DFT results

crystal	space group	case	functional	calculated widest gap near the Fermi level [eV]	calculated gap between filled and empty levels [eV]
Ga3Al3AsP5	P1	Pb substituting for Al (site 1 of 3), 1 in 9	revTPSS	1.059	0.068